Calculated properties

gaseous MoCl2(CO), name: carbonyldichloromolybdenum by ωB97M-V//ωB97X-D3(BJ) (remark: a ground state's spin is unsure) → Mo 4d AO contribution to the ionized MO (vertical ionization) 66 %, Cl 3p AO contribution to the ionized MO (vertical ionization) 31 %, hole-orbital RMS radius (vertical ionisation) 1.6 Å
gaseous MoO2(acac), name: (acetylacetonato)dioxomolybdenum by ωB97M-V//ωB97X-D3(BJ) → Mo 4d AO contribution to the ionized MO (vertical ionization) 65 %, O 2p AO contribution to the ionized MO (vertical ionization) 24 %, fraction of the orbital vacated by vertical ionization not spanned by the occupied free-atom shells 5 %, hole-orbital RMS radius (vertical ionisation) 1.4 Å
gaseous MoCl5(NHMe2), name: pentachloro(dimethylamine)molybdenum by ωB97M-V//ωB97X-D3(BJ) → Mo 4d AO contribution to the ionized MO (vertical ionization) 61 %, Cl 3p AO contribution to the ionized MO (vertical ionization) 36 %, hole-orbital RMS radius (vertical ionisation) 1.7 Å
gaseous MoBr5, name: molybdenum pentabromide by ωB97M-V//ωB97X-D3(BJ) → Mo 4d AO contribution to the ionized MO (vertical ionization) 64 %, Br 4p AO contribution to the ionized MO (vertical ionization) 34 %, hole-orbital RMS radius (vertical ionisation) 1.8 Å
gaseous MoH(CO)5, name: pentacarbonylhydridomolybdenum by ωB97M-V//ωB97X-D3(BJ) (remark: spin-contaminated) → Mo 4d AO contribution to the ionized MO (vertical ionization) 57 %, C 2p AO contribution to the ionized MO (vertical ionization) 17 %, O 2p AO contribution to the ionized MO (vertical ionization) 14 %, H 1s AO contribution to the ionized MO (vertical ionization) 8 %, hole-orbital RMS radius (vertical ionisation) 1.8 Å
gaseous MoO2F, name: fluorodioxomolybdenum by ωB97M-V//ωB97X-D3(BJ) → Mo 4d AO contribution to the ionized MO (vertical ionization) 56 %, O 2p AO contribution to the ionized MO (vertical ionization) 19 %, Mo 5s AO contribution to the ionized MO (vertical ionization) 17 %, fraction of the orbital vacated by vertical ionization not spanned by the occupied free-atom shells 6 %, hole-orbital RMS radius (vertical ionisation) 1.4 Å
gaseous Mo(NH2), name: amidomolybdenum by ωB97M-V//ωB97X-D3(BJ) (remark: a structure keeps a stray imaginary mode) → Mo 4d AO contribution to the ionized MO (vertical ionization) 50 %, N 2p AO contribution to the ionized MO (vertical ionization) 43 %, fraction of the orbital vacated by vertical ionization not spanned by the occupied free-atom shells 7 %, hole-orbital RMS radius (vertical ionisation) 1.7 Å
gaseous Mo(NtBu)H2, name: (tert-butylimido)dihydridomolybdenum by ωB97M-V//ωB97X-D3(BJ) → Mo 4d AO contribution to the ionized MO (vertical ionization) 69 %, Mo 5s AO contribution to the ionized MO (vertical ionization) 22 %, hole-orbital RMS radius (vertical ionisation) 1.4 Å
gaseous Mo(OMe)4, name: tetramethoxomolybdenum by ωB97M-V//ωB97X-D3(BJ) (remark: a ground state's spin is unsure) → Mo 4d AO contribution to the ionized MO (vertical ionization) 75 %, Mo 5s AO contribution to the ionized MO (vertical ionization) 14 %, O 2p AO contribution to the ionized MO (vertical ionization) 7 %, hole-orbital RMS radius (vertical ionisation) 1.4 Å
gaseous MoI, name: molybdenum monoiodide by ωB97M-V//ωB97X-D3(BJ) → Mo 4d AO contribution to the ionized MO (vertical ionization) 51 %, Mo 5s AO contribution to the ionized MO (vertical ionization) 38 %, I 5p AO contribution to the ionized MO (vertical ionization) 9 %, hole-orbital RMS radius (vertical ionisation) 1.6 Å
gaseous MoBr2(CO)2, name: dibromodicarbonylmolybdenum by ωB97M-V//ωB97X-D3(BJ) → Mo 4d AO contribution to the ionized MO (vertical ionization) 46 %, Br 4p AO contribution to the ionized MO (vertical ionization) 30 %, O 2p AO contribution to the ionized MO (vertical ionization) 10 %, C 2p AO contribution to the ionized MO (vertical ionization) 10 %, hole-orbital RMS radius (vertical ionisation) 2.0 Å
gaseous Mo(cod)(CO), name: carbonyl(1,5-cyclooctadiene)molybdenum by ωB97M-V//ωB97X-D3(BJ) → Mo 4d AO contribution to the ionized MO (vertical ionization) 76 %, C 2p AO contribution to the ionized MO (vertical ionization) 10 %, O 2p AO contribution to the ionized MO (vertical ionization) 5 %, hole-orbital RMS radius (vertical ionisation) 1.6 Å
gaseous MoCpMe(CO), name: carbonyl(cyclopentadienyl)(methyl)molybdenum by ωB97M-V//ωB97X-D3(BJ) (remark: a ground state's spin is unsure) → Mo 4d AO contribution to the ionized MO (vertical ionization) 69 %, C 2p AO contribution to the ionized MO (vertical ionization) 19 %, O 2p AO contribution to the ionized MO (vertical ionization) 10 %, hole-orbital RMS radius (vertical ionisation) 1.7 Å
gaseous Mo(CO)4(NH3), name: amminetetracarbonylmolybdenum by ωB97M-V//ωB97X-D3(BJ) → Mo 4d AO contribution to the ionized MO (vertical ionization) 64 %, O 2p AO contribution to the ionized MO (vertical ionization) 20 %, C 2p AO contribution to the ionized MO (vertical ionization) 12 %, hole-orbital RMS radius (vertical ionisation) 1.7 Å
gaseous MoCl(CO)5, name: pentacarbonylchloromolybdenum by ωB97M-V//ωB97X-D3(BJ) → Mo 4d AO contribution to the ionized MO (vertical ionization) 57 %, Cl 3p AO contribution to the ionized MO (vertical ionization) 16 %, O 2p AO contribution to the ionized MO (vertical ionization) 14 %, C 2p AO contribution to the ionized MO (vertical ionization) 10 %, hole-orbital RMS radius (vertical ionisation) 2.0 Å
gaseous MoCl(OH), name: chloro(hydroxo)molybdenum by ωB97M-V//ωB97X-D3(BJ) → Mo 4d AO contribution to the ionized MO (vertical ionization) 51 %, Mo 5s AO contribution to the ionized MO (vertical ionization) 26 %, O 2p AO contribution to the ionized MO (vertical ionization) 10 %, Cl 3p AO contribution to the ionized MO (vertical ionization) 6 %, fraction of the orbital vacated by vertical ionization not spanned by the occupied free-atom shells 6 %, hole-orbital RMS radius (vertical ionisation) 1.6 Å
gaseous MoCl(CO)2, name: dicarbonylchloromolybdenum by ωB97M-V//ωB97X-D3(BJ) (remark: a ground state's spin is unsure) → Mo 4d AO contribution to the ionized MO (vertical ionization) 52 %, O 2p AO contribution to the ionized MO (vertical ionization) 18 %, C 2p AO contribution to the ionized MO (vertical ionization) 15 %, Cl 3p AO contribution to the ionized MO (vertical ionization) 6 %, Mo 5s AO contribution to the ionized MO (vertical ionization) 5 %, hole-orbital RMS radius (vertical ionisation) 1.9 Å
gaseous MoF5, name: molybdenum pentafluoride by ωB97M-V//ωB97X-D3(BJ) → Mo 4d AO contribution to the ionized MO (vertical ionization) 62 %, F 2p AO contribution to the ionized MO (vertical ionization) 32 %, fraction of the orbital vacated by vertical ionization not spanned by the occupied free-atom shells 6 %, hole-orbital RMS radius (vertical ionisation) 1.3 Å
gaseous MoO2(NH2), name: amidodioxomolybdenum by ωB97M-V//ωB97X-D3(BJ) → Mo 4d AO contribution to the ionized MO (vertical ionization) 58 %, Mo 5s AO contribution to the ionized MO (vertical ionization) 18 %, O 2p AO contribution to the ionized MO (vertical ionization) 17 %, fraction of the orbital vacated by vertical ionization not spanned by the occupied free-atom shells 5 %, hole-orbital RMS radius (vertical ionisation) 1.4 Å
gaseous Mo(NtBu)Me, name: (tert-butylimido)(methyl)molybdenum by ωB97M-V//ωB97X-D3(BJ) → Mo 4d AO contribution to the ionized MO (vertical ionization) 46 %, Mo 5s AO contribution to the ionized MO (vertical ionization) 39 %, N 2p AO contribution to the ionized MO (vertical ionization) 7 %, hole-orbital RMS radius (vertical ionisation) 1.7 Å
gaseous MoO2(NMe2), name: (dimethylamido)dioxomolybdenum by ωB97M-V//ωB97X-D3(BJ) → Mo 4d AO contribution to the ionized MO (vertical ionization) 58 %, Mo 5s AO contribution to the ionized MO (vertical ionization) 19 %, O 2p AO contribution to the ionized MO (vertical ionization) 16 %, fraction of the orbital vacated by vertical ionization not spanned by the occupied free-atom shells 5 %, hole-orbital RMS radius (vertical ionisation) 1.4 Å
gaseous MoMeCl3, name: trichloro(methyl)molybdenum by ωB97M-V//ωB97X-D3(BJ) → Mo 4d AO contribution to the ionized MO (vertical ionization) 68 %, Cl 3p AO contribution to the ionized MO (vertical ionization) 26 %, hole-orbital RMS radius (vertical ionisation) 1.6 Å
gaseous MoHCl, name: chlorohydridomolybdenum by ωB97M-V//ωB97X-D3(BJ) → Mo 4d AO contribution to the ionized MO (vertical ionization) 59 %, Mo 5s AO contribution to the ionized MO (vertical ionization) 28 %, Cl 3p AO contribution to the ionized MO (vertical ionization) 9 %, hole-orbital RMS radius (vertical ionisation) 1.5 Å
gaseous Mo(NH2)4, name: tetraamidomolybdenum by ωB97M-V//ωB97X-D3(BJ) → Mo 4d AO contribution to the ionized MO (vertical ionization) 87 %, H 1s AO contribution to the ionized MO (vertical ionization) 11 %, hole-orbital RMS radius (vertical ionisation) 1.3 Å
gaseous Mo(EtCp)2H2, name: bis(ethylcyclopentadienyl)dihydridomolybdenum by ωB97M-V//ωB97X-D3(BJ) → Mo 4d AO contribution to the ionized MO (vertical ionization) 80 %, C 2p AO contribution to the ionized MO (vertical ionization) 18 %, hole-orbital RMS radius (vertical ionisation) 1.6 Å
gaseous MoMeCl2, name: dichloro(methyl)molybdenum by ωB97M-V//ωB97X-D3(BJ) → Mo 4d AO contribution to the ionized MO (vertical ionization) 70 %, Cl 3p AO contribution to the ionized MO (vertical ionization) 27 %, hole-orbital RMS radius (vertical ionisation) 1.6 Å
gaseous MoMeCl, name: chloro(methyl)molybdenum by ωB97M-V//ωB97X-D3(BJ) → Mo 4d AO contribution to the ionized MO (vertical ionization) 54 %, Mo 5s AO contribution to the ionized MO (vertical ionization) 31 %, Cl 3p AO contribution to the ionized MO (vertical ionization) 7 %, hole-orbital RMS radius (vertical ionisation) 1.6 Å
gaseous MoH2F, name: fluorodihydridomolybdenum by ωB97M-V//ωB97X-D3(BJ) → Mo 4d AO contribution to the ionized MO (vertical ionization) 72 %, Mo 5s AO contribution to the ionized MO (vertical ionization) 13 %, F 2p AO contribution to the ionized MO (vertical ionization) 9 %, fraction of the orbital vacated by vertical ionization not spanned by the occupied free-atom shells 5 %, hole-orbital RMS radius (vertical ionisation) 1.3 Å
gaseous MoO2H, name: hydridodioxomolybdenum by ωB97M-V//ωB97X-D3(BJ) → Mo 4d AO contribution to the ionized MO (vertical ionization) 60 %, O 2p AO contribution to the ionized MO (vertical ionization) 22 %, Mo 5s AO contribution to the ionized MO (vertical ionization) 12 %, fraction of the orbital vacated by vertical ionization not spanned by the occupied free-atom shells 6 %, hole-orbital RMS radius (vertical ionisation) 1.4 Å
gaseous MoMeF4, name: tetrafluoro(methyl)molybdenum by ωB97M-V//ωB97X-D3(BJ) → Mo 4d AO contribution to the ionized MO (vertical ionization) 69 %, F 2p AO contribution to the ionized MO (vertical ionization) 23 %, fraction of the orbital vacated by vertical ionization not spanned by the occupied free-atom shells 4 %, hole-orbital RMS radius (vertical ionisation) 1.3 Å
gaseous MoCp2(NH2)2, name: diamidobis(cyclopentadienyl)molybdenum by ωB97M-V//ωB97X-D3(BJ) → Mo 4d AO contribution to the ionized MO (vertical ionization) 77 %, C 2p AO contribution to the ionized MO (vertical ionization) 15 %, H 1s AO contribution to the ionized MO (vertical ionization) 4 %, hole-orbital RMS radius (vertical ionisation) 1.6 Å
gaseous Mo(EtCp)(CO)2(NO), name: dicarbonyl(ethylcyclopentadienyl)(nitrosyl)molybdenum by ωB97M-V//ωB97X-D3(BJ) → Mo 4d AO contribution to the ionized MO (vertical ionization) 61 %, C 2p AO contribution to the ionized MO (vertical ionization) 20 %, O 2p AO contribution to the ionized MO (vertical ionization) 16 %, hole-orbital RMS radius (vertical ionisation) 1.8 Å